Relaxed structures from a DFT study of these cases:
- an O vacancy with added 2 H near the interface of SiO2 on 4H-SiC(11-20)
- an O vacancy near the interface of SiO2 on 4H-SiC(11-20)

They can include metastable forms and reference structures, such as a clean host or a free molecule. Learned potentials proposed many of the starting structures, and made any amorphous part.

A periodic cell (C80H6O56Si106, charge +4), relaxed in HSE06:
248
Lattice="10.6618 0 0 0 10.0772 0 0.455 0.5969 26.1351" pbc="T T T"
C 8.101 2.112 0.537
Si 2.795 0.157 0.636
C 2.819 2.077 0.601
C 6.412 9.517 0.618
Si 8.112 0.209 0.725
Si 4.568 5.187 0.731
C 4.548 7.076 0.667
Si 6.341 7.618 0.673
Si 1.019 2.636 0.784
Si 6.325 2.722 0.778
C 0.932 4.529 0.794
C 6.331 4.591 0.836
Si 9.921 5.349 0.798
C 10.049 7.219 0.756
C 1.079 9.514 0.768
Si 1.175 7.668 0.902
Si 9.016 2.726 2.14
Si 5.442 0.144 2.161
Si 0.121 0.169 2.231
Si 3.694 2.665 2.191
C 7.267 7.103 2.235
Si 9.041 7.768 2.24
C 3.67 9.613 2.208
C 9.01 9.654 2.239
C 5.456 2.031 2.267
C 0.112 2.051 2.274
C 3.68 4.548 2.253
C 9.022 4.616 2.281
Si 1.908 5.158 2.295
Si 7.246 5.22 2.317
Si 3.715 7.71 2.254
C 1.982 7.027 2.386
Si 2.793 0.163 3.747
C 8.126 2.082 3.728
C 6.351 9.611 3.732
Si 8.119 0.191 3.755
C 2.786 2.054 3.751
Si 1.006 2.676 3.793
Si 6.345 2.677 3.778
C 1.01 4.556 3.829
C 6.341 4.566 3.825
Si 4.572 5.195 3.78
Si 9.906 5.209 3.805
C 4.607 7.094 3.786
C 9.91 7.109 3.796
Si 1.029 7.715 3.823
Si 6.372 7.728 3.763
C 1.022 9.604 3.776
Si 0.124 0.162 5.3
Si 5.454 0.161 5.273
C 0.118 2.051 5.335
C 5.453 2.052 5.321
Si 3.677 2.677 5.284
Si 9.009 2.687 5.28
C 3.679 4.566 5.327
C 9.01 4.573 5.339
Si 1.907 5.198 5.33
Si 7.237 5.203 5.326
C 7.247 7.098 5.32
Si 3.691 7.718 5.3
Si 9.015 7.729 5.309
C 3.681 9.606 5.302
C 9.006 9.618 5.307
C 1.916 7.092 5.359
Si 2.787 0.16 6.822
Si 8.116 0.166 6.824
C 2.783 2.053 6.846
C 8.114 2.058 6.841
Si 1.009 2.68 6.848
Si 6.34 2.679 6.834
Si 4.57 5.2 6.839
Si 9.904 5.205 6.844
Si 6.348 7.722 6.829
C 6.342 9.608 6.838
C 1.012 4.567 6.879
C 6.341 4.567 6.872
C 4.577 7.093 6.852
C 9.906 7.098 6.864
Si 1.018 7.722 6.857
C 1.012 9.608 6.858
C 5.444 2.053 8.393
C 10.775 2.056 8.414
Si 3.67 2.678 8.358
Si 9.004 2.682 8.358
C 3.676 4.564 8.399
C 9.008 4.569 8.396
Si 1.905 5.202 8.383
Si 7.239 5.205 8.367
C 1.909 7.095 8.41
C 7.241 7.095 8.39
Si 3.681 7.718 8.358
Si 9.013 7.724 8.37
C 3.674 9.605 8.386
C 9.004 9.61 8.385
Si 5.447 10.236 8.354
Si 10.778 10.241 8.371
C 2.767 2.047 9.925
C 8.104 2.053 9.924
Si 0.998 2.683 9.926
Si 6.332 2.673 9.896
C 1.016 4.567 9.948
C 6.338 4.562 9.933
Si 4.566 5.2 9.901
Si 9.911 5.205 9.888
C 4.578 7.089 9.913
C 9.91 7.095 9.934
Si 1.018 7.723 9.913
Si 6.348 7.724 9.887
C 1 9.613 9.938
C 6.335 9.608 9.925
Si 2.774 10.23 9.896
Si 8.112 10.235 9.893
Si 3.657 2.677 11.406
Si 8.998 2.679 11.417
Si 1.912 5.207 11.448
Si 7.26 5.217 11.39
Si 3.68 7.71 11.406
Si 9.042 7.734 11.441
Si 5.423 10.232 11.427
C 5.419 2.048 11.467
C 10.76 2.07 11.524
C 3.679 4.554 11.479
C 9.018 4.569 11.456
C 1.911 7.095 11.473
C 7.269 7.101 11.458
C 3.661 9.595 11.463
C 8.997 9.612 11.458
Si 10.774 10.246 11.454
Si 6.325 2.664 12.948
Si 9.961 5.23 12.913
C 4.628 7.049 12.915
Si 6.34 7.744 12.919
C 2.7 1.993 12.975
C 8.062 2.027 12.985
C 6.334 4.542 13.01
Si 4.571 5.197 12.977
C 9.941 7.096 13.034
Si 1.07 7.744 13.003
C 0.984 9.613 13.019
C 6.29 9.63 13.006
Si 2.76 10.184 12.986
Si 8.075 10.2 12.96
Si 0.977 2.711 13.053
C 1.059 4.607 13.051
Si 7.394 5.324 14.214
Si 3.645 2.672 14.291
Si 8.982 2.721 14.358
Si 3.843 7.685 14.412
C 9.025 4.582 14.485
C 7.219 7.103 14.535
Si 9.012 7.693 14.525
C 3.716 9.536 14.516
C 8.952 9.537 14.472
Si 10.678 10.178 14.505
C 10.668 2.013 14.609
C 5.413 2.111 14.561
C 3.667 4.53 14.554
Si 1.927 5.357 14.564
C 2.065 7.221 14.55
Si 5.446 10.229 14.578
H 8.473 9.909 15.382
O 5.803 2.96 15.707
O 0.918 5.07 15.816
O 4.758 7.261 15.779
O 3.024 9.531 15.799
Si 9.989 5.311 15.924
O 9.544 6.895 15.941
Si 6.254 7.854 15.934
O 0.521 9.447 15.871
O 6.216 9.48 15.853
O 8.422 2.328 16.005
O 0.288 2.422 15.996
H 3.47 2.579 16.026
Si 1.773 8.424 15.992
Si 4.464 3.92 16.099
H 7.484 2.551 16.22
Si 9.758 2.815 17.042
H 8.045 7.168 17.117
O 9.548 4.419 17.215
O 1.638 7.598 17.349
O 7.144 7.466 17.39
O 4.529 4.668 17.465
O 9.654 2.045 18.383
Si 1.702 7.784 18.967
O 5.803 8.903 18.992
O 8.599 8.909 19.026
Si 4.616 4.31 19.09
Si 7.195 8.149 19.099
O 3.252 8.12 19.202
O 3.959 2.876 19.257
O 0.588 8.893 19.336
O 6.186 4.291 19.387
O 3.891 10.503 19.572
O 1.42 6.445 19.819
Si 4.4 9.026 19.849
O 3.813 5.422 19.877
Si 9.356 2.119 20.005
Si 9.856 9.209 20.083
O 7.807 2.451 20.202
O 7.225 7.045 20.211
Si 3.349 1.753 20.254
O 1.751 1.944 20.252
O 9.732 0.664 20.511
O 10.255 3.229 20.712
Si 6.91 3.68 20.727
Si 2.505 5.721 20.805
Si 1.069 2.962 21.327
O 1.866 4.363 21.347
O 7.767 4.857 21.384
O 9.715 8.375 21.422
O 4.665 8.626 21.37
Si 7.191 6.321 21.701
O 3.754 1.779 21.797
O 5.789 3.243 21.755
O 3.029 6.66 22.003
O 5.659 6.356 22.194
Si 4.424 7.389 22.412
Si 5.013 2.199 22.713
O 1.045 2.313 22.798
O 8.13 7.002 22.794
Si 9.002 8.358 22.885
O 5.93 0.928 22.998
O 8 9.584 23.134
O 8.087 2.03 23.946
O 4.402 7.936 23.907
Si 7.213 0.664 23.958
O 10.044 3.757 24.047
O 10.164 8.29 23.991
O 4.527 2.904 24.053
Si 0.863 3.137 24.19
O 2.226 4.022 24.357
O 7.597 4.558 24.456
Si 8.654 3.304 24.775
Si 3.635 3.669 25.149
Si 3.957 8.361 25.4
Si 10.307 8.985 25.44
O 6.484 10.465 25.4
O 4.319 5.092 25.547
Si 7.772 5.782 25.537
O 7.453 7.403 25.488
O 3.873 9.995 25.501
O 9.138 10.104 25.537
O 0.962 9.963 25.566
O 0.759 2.454 25.653
O 9.38 5.627 25.702
O 2.473 7.748 25.716
H 6.006 2.88 25.75
H 1.913 5.526 26.058

A periodic cell (C80H6O56Si106, charge +2), relaxed in HSE06:
248
Lattice="10.6618 0 0 0 10.0772 0 0.455 0.5969 26.1351" pbc="T T T"
C 8.102 2.114 0.534
Si 2.796 0.158 0.632
C 2.828 2.079 0.59
C 6.411 9.521 0.611
Si 8.113 0.211 0.719
Si 4.571 5.191 0.73
C 4.55 7.079 0.665
C 10.049 7.221 0.744
Si 6.343 7.621 0.669
Si 1.025 2.638 0.775
Si 6.328 2.726 0.777
C 0.935 4.532 0.79
C 6.334 4.595 0.832
Si 9.923 5.352 0.795
C 1.077 9.514 0.757
Si 1.174 7.67 0.894
Si 9.02 2.728 2.139
Si 5.446 0.147 2.161
Si 0.124 0.17 2.226
Si 3.698 2.667 2.188
C 3.684 4.551 2.25
C 7.27 7.107 2.229
Si 9.045 7.771 2.235
C 3.672 9.616 2.204
C 9.012 9.657 2.235
C 5.461 2.034 2.265
C 0.119 2.054 2.268
C 9.026 4.619 2.278
Si 1.912 5.161 2.293
Si 7.25 5.224 2.315
Si 3.718 7.713 2.252
C 1.983 7.031 2.379
Si 2.799 0.165 3.749
C 2.793 2.057 3.748
C 8.133 2.086 3.726
C 6.355 9.614 3.729
Si 8.125 0.193 3.757
Si 1.012 2.678 3.794
Si 6.351 2.679 3.782
C 1.015 4.559 3.825
C 6.347 4.569 3.821
Si 4.578 5.197 3.782
Si 9.911 5.211 3.806
C 4.612 7.097 3.78
C 9.915 7.112 3.788
Si 1.034 7.718 3.822
Si 6.378 7.73 3.764
C 1.026 9.607 3.769
Si 0.132 0.165 5.303
Si 5.463 0.164 5.279
C 0.128 2.055 5.332
C 5.462 2.056 5.321
Si 3.685 2.68 5.291
Si 9.017 2.69 5.287
C 3.686 4.569 5.323
C 9.017 4.576 5.336
Si 1.913 5.2 5.334
Si 7.243 5.205 5.331
C 7.253 7.101 5.315
Si 3.698 7.721 5.302
Si 9.023 7.731 5.311
C 3.688 9.61 5.299
C 9.013 9.622 5.304
C 1.922 7.095 5.352
Si 2.797 0.164 6.832
Si 8.127 0.169 6.832
C 2.796 2.058 6.846
C 8.126 2.062 6.842
Si 6.35 2.681 6.846
Si 4.578 5.201 6.845
C 4.585 7.096 6.845
Si 6.358 7.724 6.834
C 6.352 9.611 6.836
Si 1.019 2.682 6.857
C 1.021 4.57 6.875
C 6.351 4.571 6.87
Si 9.911 5.206 6.853
C 9.914 7.101 6.856
Si 1.028 7.724 6.86
C 1.021 9.612 6.854
C 5.461 2.056 8.396
C 10.791 2.061 8.413
Si 3.683 2.678 8.377
Si 9.017 2.684 8.374
C 3.687 4.567 8.394
C 9.019 4.572 8.395
Si 1.914 5.203 8.39
Si 7.246 5.204 8.381
C 1.919 7.098 8.401
C 7.251 7.097 8.384
Si 3.693 7.722 8.361
Si 9.024 7.726 8.375
C 3.685 9.61 8.387
C 9.015 9.613 8.383
Si 5.461 10.24 8.366
Si 10.791 10.245 8.379
C 2.79 2.054 9.933
C 8.127 2.058 9.931
Si 1.018 2.684 9.943
Si 6.349 2.676 9.92
C 1.025 4.572 9.942
C 6.353 4.566 9.934
Si 4.578 5.198 9.907
Si 9.915 5.204 9.905
C 4.59 7.093 9.899
C 9.921 7.097 9.922
Si 1.028 7.727 9.914
Si 6.364 7.723 9.898
C 1.014 9.617 9.934
C 6.349 9.609 9.922
Si 2.789 10.241 9.913
Si 8.127 10.241 9.906
Si 7.26 5.2 11.43
C 7.281 7.093 11.447
Si 3.693 7.722 11.395
Si 9.051 7.732 11.441
Si 5.446 10.241 11.44
C 5.448 2.053 11.472
C 10.796 2.076 11.529
Si 3.674 2.666 11.457
Si 9.018 2.678 11.454
C 3.682 4.552 11.459
C 9.028 4.568 11.457
Si 1.917 5.207 11.454
C 1.925 7.102 11.461
C 3.676 9.608 11.476
C 9.013 9.616 11.456
Si 10.79 10.257 11.46
Si 4.58 5.17 12.95
Si 9.94 5.225 12.945
C 4.654 7.034 12.877
Si 6.38 7.738 12.929
C 8.091 2.033 13
C 2.802 2.062 13.028
Si 6.332 2.646 13.002
C 6.348 4.543 13.012
C 1.061 4.611 13.039
C 9.946 7.105 13.005
Si 1.06 7.758 12.986
C 1.006 9.629 13.01
C 6.314 9.613 12.994
Si 2.777 10.243 13.015
Si 8.096 10.212 12.976
Si 1.044 2.709 13.076
Si 3.796 7.672 14.305
Si 8.996 2.703 14.433
Si 7.321 5.287 14.364
C 9.018 4.589 14.495
Si 1.919 5.35 14.545
C 7.246 7.121 14.519
C 2.048 7.216 14.528
Si 9.036 7.69 14.525
C 3.731 9.485 14.525
C 8.986 9.541 14.476
Si 10.703 10.212 14.504
C 5.448 2.033 14.594
C 10.732 2.035 14.595
Si 3.661 2.668 14.565
C 3.696 4.606 14.582
Si 5.45 10.196 14.561
H 8.509 9.921 15.387
H 6.257 5.019 15.737
O 4.784 6.994 15.735
H 2.99 2.22 15.801
O 5.891 2.711 15.783
O 0.942 5.063 15.805
O 3.122 9.397 15.85
O 6.131 9.392 15.848
Si 10.004 5.313 15.929
O 9.679 6.915 15.859
O 0.598 9.491 15.855
O 8.49 2.311 15.98
O 0.359 2.436 15.974
Si 4.706 5.255 15.956
Si 6.367 7.801 15.999
Si 1.781 8.403 15.987
H 6.785 2.433 16.055
Si 9.741 2.791 16.963
O 9.593 4.411 17.212
O 6.933 7.399 17.44
O 1.643 7.587 17.352
O 4.388 4.918 17.452
O 9.751 2.057 18.349
Si 7.141 8.1 18.947
Si 4.539 4.384 19.002
Si 1.686 7.823 18.965
O 8.565 8.867 18.954
O 5.815 9.005 19.075
O 3.891 2.94 19.157
O 3.24 8.165 19.204
O 6.107 4.335 19.323
O 0.555 8.921 19.314
O 3.848 0.472 19.575
O 1.399 6.499 19.844
Si 4.394 9.082 19.849
Si 9.336 2.128 19.919
O 3.768 5.419 19.929
Si 9.781 9.209 20.007
O 7.789 2.518 20.055
Si 3.323 1.832 20.189
O 1.722 1.996 20.238
O 7.172 7.079 20.164
O 9.631 0.661 20.457
Si 6.892 3.725 20.619
O 10.193 3.204 20.743
Si 2.458 5.746 20.826
Si 1.02 2.982 21.319
O 7.739 4.895 21.307
O 1.772 4.41 21.377
O 9.684 8.407 21.387
O 4.583 8.675 21.392
Si 7.16 6.362 21.622
O 3.749 1.896 21.736
O 5.852 3.25 21.723
O 2.995 6.666 22.039
O 5.636 6.388 22.165
Si 4.398 7.409 22.394
Si 5.018 2.249 22.659
O 1.041 2.316 22.794
O 8.097 7.016 22.75
Si 8.972 8.37 22.838
O 5.889 0.951 22.994
O 7.97 9.591 23.138
Si 7.178 0.675 23.938
O 8.069 2.03 23.949
O 4.406 7.933 23.91
O 4.539 2.947 24.016
O 10.13 8.299 23.966
O 10.041 3.754 24.054
Si 0.863 3.135 24.18
O 2.222 4.027 24.36
O 7.596 4.559 24.455
Si 8.647 3.302 24.766
Si 3.642 3.675 25.13
Si 3.96 8.36 25.392
Si 10.302 8.982 25.415
O 6.475 10.471 25.396
O 4.317 5.099 25.549
Si 7.773 5.786 25.528
O 7.453 7.406 25.484
O 3.871 9.994 25.499
O 9.146 10.11 25.538
O 0.765 2.452 25.647
O 0.965 9.955 25.551
H 6.007 2.886 25.749
O 9.381 5.633 25.698
O 2.476 7.746 25.714
H 1.915 5.529 26.055

A periodic cell (C80H6O56Si106, charge +2), relaxed in HSE06:
248
Lattice="10.6618 0 0 0 10.0772 0 0.455 0.5969 26.1351" pbc="T T T"
C 8.1 2.116 0.539
Si 2.794 0.155 0.632
C 2.817 2.078 0.601
C 6.411 9.521 0.613
Si 8.113 0.212 0.723
Si 4.568 5.188 0.731
C 4.546 7.077 0.666
Si 6.339 7.622 0.67
Si 1.016 2.637 0.778
Si 6.326 2.727 0.779
C 0.931 4.532 0.793
C 6.331 4.596 0.836
Si 9.919 5.354 0.799
C 10.046 7.222 0.751
C 1.075 9.515 0.761
Si 1.171 7.671 0.9
Si 9.016 2.73 2.143
Si 5.444 0.149 2.161
Si 0.121 0.172 2.229
Si 3.693 2.668 2.191
C 7.267 7.109 2.231
Si 9.042 7.773 2.239
C 3.67 9.617 2.205
C 9.01 9.659 2.239
C 5.457 2.036 2.267
C 0.113 2.056 2.272
C 3.68 4.552 2.252
C 9.023 4.621 2.282
Si 1.909 5.162 2.296
Si 7.247 5.226 2.318
Si 3.715 7.713 2.253
C 1.981 7.032 2.384
Si 2.796 0.168 3.749
C 2.789 2.059 3.75
C 8.129 2.089 3.729
C 6.353 9.617 3.73
Si 8.122 0.197 3.759
Si 1.009 2.681 3.796
Si 6.347 2.683 3.783
C 1.013 4.562 3.829
C 6.345 4.572 3.824
Si 4.575 5.201 3.783
Si 9.909 5.215 3.809
C 4.609 7.1 3.782
C 9.913 7.116 3.791
Si 1.032 7.721 3.825
Si 6.376 7.734 3.765
C 1.024 9.61 3.772
Si 0.129 0.17 5.305
Si 5.46 0.168 5.279
C 0.124 2.059 5.334
C 5.459 2.06 5.321
Si 3.681 2.684 5.29
Si 9.014 2.695 5.287
C 3.684 4.574 5.325
C 9.015 4.581 5.338
Si 1.911 5.205 5.337
Si 7.241 5.21 5.333
C 7.251 7.105 5.317
Si 3.696 7.725 5.304
Si 9.021 7.736 5.313
C 3.686 9.614 5.299
C 9.011 9.626 5.306
C 1.92 7.099 5.355
Si 2.795 0.169 6.831
Si 8.124 0.175 6.833
C 2.792 2.063 6.843
C 8.122 2.068 6.841
Si 6.347 2.688 6.844
Si 4.577 5.208 6.847
C 4.583 7.102 6.848
Si 6.356 7.73 6.836
C 6.349 9.617 6.836
Si 1.015 2.688 6.858
C 1.02 4.576 6.879
C 6.35 4.576 6.872
Si 9.909 5.213 6.854
C 9.913 7.108 6.859
Si 1.026 7.73 6.863
C 1.018 9.618 6.856
C 5.455 2.064 8.394
C 10.785 2.068 8.414
Si 3.678 2.686 8.37
Si 9.012 2.692 8.371
C 3.687 4.575 8.396
C 9.019 4.58 8.396
Si 1.914 5.21 8.395
Si 7.247 5.213 8.381
C 1.918 7.105 8.405
C 7.249 7.105 8.385
Si 3.692 7.728 8.366
Si 9.023 7.733 8.377
C 3.683 9.616 8.384
C 9.012 9.621 8.383
Si 5.457 10.247 8.365
Si 10.788 10.251 8.382
C 2.782 2.059 9.918
C 8.119 2.068 9.925
Si 1.011 2.692 9.942
Si 6.343 2.686 9.913
C 1.027 4.58 9.949
C 6.354 4.576 9.936
Si 4.579 5.209 9.91
Si 9.919 5.215 9.904
C 4.59 7.1 9.905
C 9.921 7.107 9.924
Si 1.03 7.734 9.921
Si 6.362 7.732 9.9
C 1.011 9.625 9.937
C 6.346 9.619 9.922
Si 2.787 10.244 9.908
Si 8.123 10.249 9.904
Si 3.659 2.679 11.431
Si 9.009 2.692 11.44
Si 7.268 5.22 11.424
Si 3.697 7.72 11.413
Si 9.055 7.744 11.445
Si 5.438 10.248 11.439
C 5.433 2.064 11.465
C 10.778 2.085 11.528
C 3.689 4.562 11.464
C 9.036 4.583 11.457
Si 1.924 5.217 11.465
C 1.926 7.108 11.466
C 7.281 7.11 11.45
C 3.675 9.609 11.465
C 9.009 9.627 11.455
Si 10.786 10.261 11.466
Si 9.964 5.247 12.941
C 4.648 7.043 12.898
Si 6.372 7.75 12.937
C 2.749 2.04 12.961
C 8.073 2.048 12.981
Si 6.33 2.673 12.97
C 6.36 4.56 13.017
Si 4.588 5.18 12.965
C 9.955 7.121 13.005
Si 1.078 7.757 13.004
C 1 9.631 13.016
C 6.306 9.637 12.995
Si 2.77 10.226 12.996
Si 8.09 10.223 12.972
Si 1.009 2.723 13.076
C 1.084 4.623 13.061
Si 7.364 5.349 14.323
Si 8.962 2.736 14.406
Si 3.862 7.68 14.396
C 5.394 2.064 14.544
Si 3.575 2.609 14.469
C 9.036 4.615 14.477
C 2.08 7.22 14.538
C 7.251 7.156 14.522
Si 9.036 7.711 14.526
C 3.726 9.527 14.508
C 8.979 9.56 14.47
Si 10.695 10.213 14.513
C 10.678 2.039 14.612
C 3.728 4.52 14.583
Si 1.962 5.356 14.595
Si 5.456 10.207 14.577
H 8.492 9.928 15.38
H 2.948 2.144 15.727
O 4.79 7.197 15.724
O 5.767 2.865 15.764
O 0.95 5.05 15.829
H 6.355 5.129 15.775
O 9.698 6.933 15.849
O 3.082 9.471 15.816
O 6.196 9.47 15.849
O 8.333 2.423 15.946
Si 4.95 4.492 15.944
Si 10.015 5.335 15.923
O 0.575 9.477 15.86
O 10.897 2.44 16.008
H 6.737 2.718 16.024
Si 6.299 7.836 16.002
Si 1.791 8.416 15.979
Si 9.607 2.838 16.966
O 9.536 4.458 17.204
O 1.668 7.597 17.343
O 4.5 4.641 17.435
O 6.943 7.437 17.424
O 9.529 2.091 18.338
Si 7.17 8.082 18.94
Si 4.594 4.282 19.039
Si 1.727 7.788 18.955
O 8.6 8.844 18.969
O 5.855 9.001 19.119
O 3.943 2.851 19.246
O 3.29 8.084 19.209
O 0.605 8.887 19.329
O 6.16 4.254 19.373
O 3.808 10.474 19.579
O 1.424 6.45 19.812
O 3.795 5.375 19.866
Si 4.415 9.032 19.859
Si 9.303 2.107 19.95
Si 9.827 9.186 20.005
O 7.204 7.03 20.141
Si 3.317 1.746 20.238
O 1.722 1.946 20.252
O 7.765 2.422 20.261
O 9.709 0.649 20.425
O 10.207 3.203 20.695
Si 6.884 3.681 20.722
Si 2.494 5.704 20.784
Si 1.021 2.963 21.302
O 1.812 4.368 21.343
O 7.742 4.864 21.369
O 9.721 8.406 21.397
O 4.59 8.657 21.41
Si 7.18 6.351 21.619
O 3.739 1.784 21.786
O 5.768 3.277 21.78
O 3.027 6.616 22.005
O 5.657 6.38 22.165
Si 4.407 7.382 22.396
Si 4.994 2.207 22.696
O 8.113 7.02 22.741
O 1.02 2.324 22.789
Si 8.994 8.368 22.838
O 5.918 0.941 22.996
O 7.999 9.594 23.137
Si 7.203 0.671 23.944
O 4.389 7.901 23.914
O 8.084 2.032 23.954
O 10.14 8.291 23.976
O 4.509 2.884 24.058
O 10.04 3.771 24.061
Si 0.857 3.142 24.178
O 2.22 4.029 24.359
O 7.592 4.56 24.461
Si 8.649 3.308 24.773
Si 3.629 3.667 25.145
Si 3.953 8.352 25.393
Si 10.302 8.982 25.422
O 6.483 10.471 25.395
O 4.319 5.087 25.55
Si 7.768 5.788 25.532
O 7.448 7.407 25.485
O 3.869 9.987 25.499
O 9.144 10.109 25.541
O 0.761 2.456 25.645
O 0.963 9.957 25.556
O 9.376 5.637 25.704
O 2.469 7.744 25.72
H 6.008 2.885 25.75
H 1.91 5.528 26.057

A periodic cell (C80H6O56Si106, charge +1, net moment 1 μB), relaxed in HSE06:
248
Lattice="10.6618 0 0 0 10.0772 0 0.455 0.5969 26.1351" pbc="T T T"
C 8.11 2.108 0.535
Si 2.806 0.153 0.638
C 2.846 2.073 0.583
C 6.419 9.519 0.608
Si 8.125 0.204 0.719
Si 4.581 5.186 0.734
C 4.562 7.074 0.668
C 10.06 7.212 0.738
Si 6.354 7.618 0.667
Si 1.041 2.631 0.78
Si 6.338 2.72 0.781
C 0.948 4.524 0.788
C 6.344 4.59 0.831
Si 9.934 5.343 0.795
C 1.085 9.505 0.751
Si 1.184 7.662 0.894
Si 9.036 2.718 2.142
Si 5.461 0.138 2.166
Si 0.138 0.161 2.227
Si 3.714 2.658 2.191
C 7.286 7.1 2.223
Si 9.062 7.762 2.234
C 3.686 9.608 2.205
C 9.026 9.649 2.232
C 0.138 2.045 2.27
C 5.476 2.025 2.266
C 3.699 4.542 2.251
C 9.042 4.609 2.276
Si 1.927 5.152 2.295
Si 7.265 5.216 2.314
Si 3.732 7.704 2.258
C 1.998 7.022 2.376
C 2.813 2.046 3.748
C 8.154 2.074 3.725
C 6.375 9.603 3.727
Si 2.818 0.154 3.756
Si 8.145 0.182 3.761
Si 1.032 2.666 3.8
Si 6.371 2.668 3.785
C 1.036 4.548 3.824
C 6.368 4.559 3.816
Si 4.598 5.186 3.786
Si 9.931 5.2 3.807
C 4.631 7.086 3.779
C 9.935 7.101 3.782
Si 1.054 7.706 3.825
Si 6.399 7.719 3.766
C 1.045 9.596 3.766
Si 0.156 0.151 5.309
Si 5.487 0.15 5.285
C 0.153 2.042 5.333
C 5.487 2.042 5.318
Si 3.71 2.666 5.298
Si 9.042 2.676 5.291
C 3.711 4.556 5.323
C 9.043 4.563 5.331
Si 1.938 5.186 5.337
Si 7.267 5.191 5.331
C 1.947 7.082 5.348
C 7.278 7.087 5.309
Si 3.723 7.707 5.309
Si 9.048 7.717 5.312
C 3.712 9.597 5.3
C 9.037 9.608 5.3
C 2.825 2.042 6.849
C 8.155 2.046 6.839
Si 6.378 2.666 6.85
C 4.613 7.08 6.844
C 9.943 7.085 6.849
Si 6.387 7.707 6.839
C 6.379 9.595 6.832
Si 2.826 10.225 6.842
Si 8.155 10.23 6.837
Si 1.048 2.666 6.865
C 1.052 4.554 6.871
C 6.381 4.555 6.859
Si 4.608 5.184 6.853
Si 9.941 5.189 6.853
Si 1.057 7.708 6.865
C 1.049 9.596 6.852
C 0.164 2.043 8.413
C 5.494 2.037 8.392
Si 3.717 2.66 8.389
Si 9.05 2.666 8.379
C 3.722 4.55 8.396
C 9.055 4.554 8.384
Si 1.949 5.184 8.395
Si 7.28 5.183 8.378
C 1.952 7.08 8.398
C 7.283 7.078 8.377
Si 3.726 7.702 8.372
Si 9.056 7.706 8.378
C 3.716 9.591 8.388
C 9.048 9.594 8.378
Si 0.162 10.227 8.387
Si 5.493 10.221 8.373
C 2.829 2.034 9.941
C 8.166 2.036 9.924
Si 6.387 2.658 9.922
C 6.398 4.546 9.91
C 1.067 4.553 9.938
Si 4.626 5.174 9.92
Si 9.952 5.18 9.905
C 4.625 7.072 9.902
C 9.957 7.076 9.914
Si 1.064 7.705 9.921
Si 6.401 7.698 9.906
C 1.05 9.596 9.931
C 6.384 9.586 9.916
Si 2.826 10.22 9.926
Si 8.161 10.22 9.909
Si 1.057 2.665 9.953
C 9.072 4.542 11.437
Si 7.293 5.167 11.437
C 7.316 7.063 11.44
Si 3.734 7.695 11.413
Si 9.083 7.704 11.443
C 9.05 9.591 11.449
Si 5.485 10.215 11.444
C 5.491 2.025 11.461
C 10.843 2.054 11.53
Si 3.722 2.647 11.476
Si 9.059 2.657 11.456
C 3.736 4.532 11.47
Si 1.974 5.183 11.456
C 1.964 7.08 11.46
C 3.713 9.585 11.481
Si 10.827 10.236 11.465
Si 9.997 5.196 12.928
C 4.69 7.004 12.891
Si 6.429 7.691 12.942
C 8.131 2.006 12.985
Si 6.37 2.622 13.003
C 6.394 4.507 12.959
C 1.126 4.59 13.018
Si 4.641 5.135 12.989
C 9.983 7.081 12.991
Si 1.093 7.734 12.989
C 1.045 9.608 13.007
C 6.354 9.57 12.982
Si 2.819 10.224 13.031
Si 8.13 10.186 12.974
C 2.863 2.046 13.059
Si 1.097 2.691 13.087
Si 3.831 7.635 14.326
Si 9.028 2.689 14.426
C 9.137 4.556 14.433
Si 7.389 5.194 14.375
Si 1.963 5.315 14.54
C 7.275 7.068 14.521
C 2.075 7.19 14.532
Si 9.049 7.651 14.51
C 3.766 9.453 14.531
C 9.02 9.509 14.468
Si 5.493 10.166 14.542
Si 10.731 10.192 14.496
C 5.508 1.967 14.558
C 10.766 2.006 14.588
Si 3.754 2.657 14.61
C 3.737 4.594 14.639
H 6.065 2.328 15.43
H 8.537 9.895 15.373
H 3.055 2.186 15.825
O 0.989 5.034 15.805
O 9.718 6.884 15.839
O 4.774 6.969 15.769
O 6.158 9.342 15.827
Si 10.045 5.28 15.887
O 3.15 9.368 15.859
O 0.628 9.48 15.852
O 8.498 2.316 15.96
O 0.384 2.405 15.972
Si 6.374 7.743 15.983
Si 1.799 8.383 15.983
Si 4.576 5.249 16.148
O 6.078 4.696 16.448
Si 9.744 2.785 16.926
O 9.617 4.406 17.191
H 6.341 4.617 17.384
O 1.609 7.603 17.372
O 6.88 7.414 17.474
O 3.851 5.069 17.574
O 9.786 2.075 18.336
Si 7.063 8.165 18.935
O 8.505 8.895 18.947
Si 4.275 4.44 19.024
Si 1.624 7.851 18.975
O 5.741 9.087 19.078
O 3.783 2.933 19.173
O 5.898 4.414 19.208
O 3.19 8.147 19.236
O 0.502 8.971 19.323
O 3.691 0.471 19.619
O 7.705 2.634 19.842
Si 9.248 2.17 19.857
O 1.31 6.556 19.898
Si 4.319 9.105 19.858
Si 9.712 9.253 19.996
O 3.633 5.355 20.146
Si 3.21 1.85 20.226
O 7.062 7.174 20.18
O 1.619 2.083 20.279
O 9.479 0.702 20.439
Si 6.765 3.778 20.468
O 10.048 3.208 20.787
Si 2.301 5.798 20.942
O 7.602 4.935 21.19
Si 0.878 3.029 21.364
O 9.636 8.451 21.382
O 4.526 8.693 21.401
O 1.54 4.5 21.498
O 5.785 3.215 21.585
Si 7.069 6.397 21.596
O 3.673 1.904 21.767
O 2.884 6.737 22.125
O 5.554 6.396 22.167
Si 4.33 7.434 22.408
Si 4.989 2.272 22.618
O 8.05 7.009 22.716
O 0.974 2.303 22.811
Si 8.926 8.367 22.831
O 5.876 0.99 22.981
O 7.923 9.581 23.151
Si 7.154 0.691 23.934
O 8.071 2.03 23.945
O 4.415 7.956 23.92
O 4.573 3.009 23.978
O 10.091 8.287 23.958
O 10.043 3.769 24.083
Si 0.856 3.127 24.198
O 2.229 4.002 24.357
O 7.6 4.559 24.452
Si 8.644 3.298 24.772
Si 3.658 3.675 25.122
Si 3.969 8.36 25.405
Si 10.303 8.971 25.407
O 6.472 10.487 25.399
Si 7.777 5.783 25.528
O 7.455 7.401 25.477
O 0.973 9.941 25.542
O 3.881 9.993 25.504
O 9.156 10.107 25.535
O 4.317 5.102 25.552
O 0.77 2.442 25.66
H 6.016 2.889 25.749
O 9.384 5.636 25.702
O 2.487 7.739 25.714
H 1.93 5.521 26.054
